formula, space group, case, functional, remark, result
gas-phase dissociative ionization e⁻ + TiF2(NMe2) → TiF(NMe2) + F⁺ + 2 e⁻, -, -, ωB97M-V//ωB97X-D3(BJ), not checked against measurements, thermochemical threshold E_th(0 K) 23.96 eV
short-circuited ZrN(111)/Pca2_1-ZrO2(001)/ZrN(111) heterostructure with each electrode terminated by its Zr plane, -, "d = 8 cation planes, B1-phase ZrN strained to be commensurate with the film, one domain, abrupt junctions, P referred to the cubic fluorite parent phase", r2SCAN+rVV10, not checked against measurements, minor principal strain imposed on the electrode to fit the film (positive in tension) -6.2 %; higher principal epitaxial strain of the electrode on the film (tensile positive) -6.0 %
rutile stannic oxide, #136, point defect Br_O, r2SCAN with HSE06 band edges + a hydrogenic model with r2SCAN's band mass, the host's gap may be too narrow; this method missed its lab check, trap level E_t − E_v (1+/0) 2.83 eV; trap depth E_c − E_t (1+/0) 0.02 eV
one excess Al atom in amorphous Si-rich silicon nitride (SiN) hydrogenated to 13 at.% H, -, "charge state +1, averaged over cells", PBEsol on r2SCAN geometries, not checked against measurements; the glass is a bond-switching model, barrier to diffuse 10 Å from its lowest-energy site 2.84 eV
an isolated pair of neutral Ne and Rh atoms, -, "lowest electronic state found, head-on collision, by centre-of-mass energy", scalar-relativistic Hartree-Fock, not checked against measurements, apsis of the collision at 1 eV 2.073 Å; apsis of the collision at 3 eV 1.771 Å; apsis of the collision at 10 eV 1.473 Å; apsis of the collision at 30 eV 1.209 Å; apsis of the collision at 100 eV 0.928 Å; apsis of the collision at 300 eV 0.689 Å
interstitial molecular H2 in amorphous In-Ga-Zn-O with In:Ga:Zn of 1:3:6, -, -, DD-PBE0, a learned potential made the glass; not checked against measurements, "SD of min. single-hop barrier over void-adjacent sites (H2 → metal-bound H + OH, charge 0) 0.30 eV; scatter (one standard deviation) among sites beside voids of the barrier for the easiest single jump of H2 to another position in charge state 0 0.38 eV"
clean (110) facet of Mo, -, "reaction Ru(tmm)(CO)3 → C7H5O3Ru* + H* (by C-H scission; Ru(tmm)(CO)3 = tricarbonyl(trimethylenemethane)ruthenium) at a full inhibitor layer of butylphosphonic acid (bound by BuPO3H2 → PC4H10O3* + ½ H2; 5.9 per nm²), cell footprint 1.54 nm², gas pressure set to 10 Pa", transition-state theory on r2SCAN+rVV10, "not checked against measurements; from a constrained structure, not a true saddle; the final products' energy is unknown; with estimated vibrations", "log₁₀ of the net reaction rate per surface site (s⁻¹) at 150 °C, side reactions ignored -116.3; log₁₀ of the net reaction rate per surface site (s⁻¹) at 250 °C, side reactions ignored -94.6; log₁₀ of the net reaction rate per surface site (s⁻¹) at 350 °C, side reactions ignored -79.9"
rhombohedral perovskite LAO, -, point defect Pt_i, r2SCAN meta-GGA, -, Pt–O nearest-neighbour bond length for charge +3 1.95 Å; Pt–O nearest-neighbour bond length for charge +2 2.00 Å; Pt–O nearest-neighbour bond length for charge 0 1.92 Å
tantalum hemicarbide, #164, point defect Ag_Ta, r2SCAN meta-GGA, -, local magnetic moment on Ag 0.0 Bohr magnetons; Ω_rel 1.3 Å³; nearest Ag–C separation 2.46 Å; nearest Ag–Ta separation 2.85 Å
low-density a-InGaZnO4 (ρ = 5.53 g/cm³), -, "In atom (bonded to 5 O at 2.04 to 2.21 Å), defect-free quenched configuration #8", r2SCAN with semicore states, "such values missed their lab check, which had only other elements; a learned potential made the glass; the sign means little, as η is near 1", C_Q (e²qQ/h) of ¹¹⁵In -243 MHz
cyclo-C(CHCH2)CHCHCHCH_ads at the Rh(211) surface, -, -, r2SCAN+rVV10//rev-vdW-DF2, the same calculation in rev-vdW-DF2 missed its lab check; the slab's lower magnetic state isn't used, ΔE_form (ref. CH4(g) and H2(g)) 5.43 eV
electron-impact ion-pair formation from gas-phase GaCl2 giving GaCl⁺ and Cl⁻, -, -, CCSD(T)//ωB97X-D3(BJ), not checked against measurements, thermochemical threshold E_th(0 K) 8.37 eV
non-crystalline In–Ga–Zn oxide with [In]:[Ga]:[Zn] = 5:1:6, -, "In atom (bonded to 4 O at 2.04 to 2.12 Å), defect-free quenched configuration #4", r2SCAN with semicore states, "such values missed their lab check, which had only other elements; a learned potential made the glass; the sign means little, as η is near 1", C_Q (e²qQ/h) of ¹¹⁵In -266 MHz
the gas-phase dissociation BCl2I⁺ → BCl2⁺ + I, -, -, ωB97M-V//ωB97X-D3(BJ), not checked against measurements, energy of dissociation at 0 K 0.92 eV
amorphous HfO2 with 6.7 OH/nm², -, "tricarbonyl(trimethylenemethane)ruthenium adsorbed on a full inhibitor layer of acetic acid (bound by AcOH + OH* → C2H3O2* + H2O; 6.7 per nm²), cell footprint 1.19 nm², gas pressure set to 10 Pa", transition-state theory on HSE06-D3(BJ)//r2SCAN+rVV10, not checked against measurements; one patch of a glass that a learned potential made; with estimated vibrations, "log10 of the equilibrium fractional coverage by the intact molecule at 250 °C, ignoring reactions -8.2"
pristine p(2×2) Si(100) with tilted dimers versus an amorphous HfO2 surface with a coverage of 6.7 OH per nm², -, "initial uptake of methylsilane with no inhibitor, precursor partial pressure 10 Pa", transition-state theory on rev-vdW-DF2//r2SCAN+rVV10 (no better than guessing on published processes), "this method missed its lab check on sticking probabilities; first steps on ideal surfaces, not a film's selectivity; one patch of a glass that a learned potential made; this approach missed its lab check on selectivity; uptake on bare Si may be too low", log10 of the uptake-rate selectivity for bare Si over HfO2 at 400 °C 3.2; log10 of the uptake-rate selectivity for bare Si over HfO2 at 500 °C 2.6
one K atom on free-standing monolayer 1T-TiS2 with one S vacancy in the upper face, -, -, r2SCAN+rVV10, not checked against measurements, "out-of-plane diffusion barrier across the sheet from the top side, from the landing site 4.82 eV; out-of-plane diffusion barrier across the sheet from the bottom side, from the landing site 4.80 eV"
gas-phase formation of SiCl3I and AlHI2 from SiHCl3 and AlI3 via ligand exchange, -, -, transition-state theory with Eckart tunneling on PBE0-D3(BJ)//ωB97X-D3(BJ), not checked against measurements, log10(k_∞/cm³ molecule⁻¹ s⁻¹) at 100 °C -26.1; log10(k_∞/cm³ molecule⁻¹ s⁻¹) at 200 °C -23.8; log10(k_∞/cm³ molecule⁻¹ s⁻¹) at 300 °C -22.4; log10(k_∞/cm³ molecule⁻¹ s⁻¹) at 400 °C -21.3
dissociation of adsorbed SiH2CH3 into adsorbed SiHCH3 and H on Ni(111), -, -, rev-vdW-DF2, not checked against measurements, "surface reaction energy ΔE, each adsorbate in its own cell -0.32 eV"
reactant complex of the gas-phase reaction Hf(CH3)2Cp2 + Si(OH)(OSiH3)3 → Hf(OSi(OSiH3)3)(CH3)Cp2 + CH4, -, singlet; second reactant: a molecular model of a lone silanol; surface modeled: silica, PBE0-D3(BJ)//ωB97X-D3(BJ), not checked against measurements, ΔH_298 with respect to the isolated reactants -32.4 kJ/mol
gas-phase reaction Ga(NMe2)2(OiPr) → Ga(NMe2)(OiPr) + NMe2, -, -, CCSD(T)//PBE0-D3(BJ), not checked against measurements, bond strength as the dissociation enthalpy at T = 298 K 312.5 kJ/mol
free-standing 1T-HfSe2 monolayer with Ti at the Hf site, -, -, r2SCAN+rVV10 + SOC, such values missed their lab check, trap level E_t − E_v (2+/0) -0.95 eV; trap depth E_c − E_t (2+/0) 1.74 eV; charge-state transition energy E(+2/0) on the absolute vacuum scale -6.67 eV; trap level E_t − E_v (0/1-) 0.70 eV; trap depth E_c − E_t (0/1-) 0.08 eV; charge-state transition energy E(0/-1) on the absolute vacuum scale -5.01 eV
In-Ga-O in the amorphous phase (In:Ga at. ratio 1:5), -, "O atom (bonded to 1 In and 2 Ga; 3.21 Å from the defect) at an O vacancy holding one H (charge -1; as H on metal; the missing O was bonded to 1 In and 2 Ga; nearest metals Ga at 1.9 Å, In at 2.0 Å, Ga at 2.4 Å, Ga at 3.4 Å and Ga at 3.6 Å)", LAK on r2SCAN geometries, "such values missed their lab check; a learned potential made the glass; metals trap two of the electrons, and in HSE06 such forms are almost never as stable as charge +1", ¹⁷O C_Q 5.27 MHz
polar orthorhombic (Pca21) HfO2 with Yb on 18.8% of the cation sites and compensating vacancies on 4.69% of the O sites, -, "stress-free, Hf26Yb6O61 SQS supercell, one configuration", r2SCAN+rVV10, the polar phase is strongly distorted; a more distorted form of the stress-free polar phase is lower, direction-averaged clamped-strain static permittivity 23.9; clamped static relative permittivity along a (long axis) 20.2; b-axis static k value at fixed strain 23.8; static dielectric constant parallel to the polarization axis c at constant strain 27.6
bare W(110), -, "tetrakis(dimethylamido)hafnium adsorbed on a full inhibitor layer of 1,2,4-triazole (bound by triazole → C2H3N3*; 2.7 per nm²), less one molecule per cell,, 1.48 nm² cell", rev-vdW-DF2//r2SCAN+rVV10, not checked against measurements, "adsorption energy for molecular (undissociated) adsorption, negative if favourable -1.65 eV"
polar orthorhombic (Pca21) Hf0.5Zr0.5O2 with Be on 3.12% of the cation sites and compensating vacancies on 1.56% of the O sites, -, "(001)-oriented film, ε = +2% (biaxial), one Zr16Hf15BeO63 special quasirandom structure, monodomain, x1 along the long cell axis, x3 along P referenced to fluorite", r2SCAN meta-GGA, not checked against measurements, "piezoelectric charge constant d33,f of a clamped film, perpendicular to the film plane -5.53 pm/V"
gaseous W(CO)(PH3)⁺, -, cation of: carbonyl(phosphine)tungsten, ωB97M-V//ωB97X-D3(BJ), -, ground-state 2S + 1 value 6
gas-phase reaction AsH2(hmds) → AsH + SiMe3(NHSiMe3), -, hmds: bis(trimethylsilyl)amido, ωB97M-V//PBE0-D3(BJ), not checked against measurements; the products need a change of spin, single-step enthalpy barrier at 298 K 186.1 kJ/mol; single-step barrier height in Gibbs free energy at 298 K and 1 bar 185 kJ/mol; single-step barrier height in Gibbs free energy at 500 K and 1 bar 185 kJ/mol; single-step barrier height in Gibbs free energy at 700 K and 1 bar 186 kJ/mol
"intermediate in the aqueous cleavage of the Si-C bond of Si(OH)3-CH2OH (a cluster model of a low-k film, as made or after a plasma) by acid hydrolysis with H3O⁺", -, "3 further explicit waters, etchant at 1 mol/L, dissociative path; at this point: with the bond broken and nothing in its place", B3LYP-D4/C-PCM, -, internuclear distance of the scissile Si–C bond to the leaving group 4.687 Å
In-Ga-O in the amorphous phase (In:Ga at. ratio 3:1), -, "O atom (neighbours In at 2.11 Å (which has 5 O), In at 2.16 Å (5 O), In at 2.25 Å (5 O), In at 2.37 Å (5 O); 2.83 Å from the defect) at an O vacancy holding one H (charge +1; as H on metal; the missing O was bonded to 4 In; nearest metals In at 2.1 Å, In at 2.2 Å, In at 2.3 Å, In at 3.0 Å and Ga at 3.3 Å)", r2SCAN meta-GGA, "not checked against measurements; a learned potential made the glass; without the cell's charged background, about 0.2 eV higher per unit of positive charge; with the core hole its sign may differ", initial-state O 1s core-level binding energy shift relative to the O average in the defect-free film 0.22 eV; initial-state ΔBE(O 1s) vs. the same atom without the defect 0.37 eV
NiAl, Pm-3m, "step along [011] on the Al-ended (100) surface, unreconstructed, one layer high, from the vicinal (5 -1 1) surface with terraces 10.1 Å wide, lowest-energy edge termination in PBEsol at midway chemical potentials, whose least coordinated atom is Al with 7 neighbours, with 1 fewer Al atom per period than the crystal and its terraces would have", RPBE on rescaled PBEsol geometries, such dipoles came out smaller than the few measured ones, step dipole per period along the edge (positive values lower the work function) -0.171 D
the reaction CH3CCH* → CH3C* + CH* on Al-terminated Al3Ti(110), -, -, RPBE//rev-vdW-DF2, -, "intrinsic activation energy of the surface step, from the adsorbed reactant 0.92 eV; TS energy vs. gas-phase reactant -0.16 eV"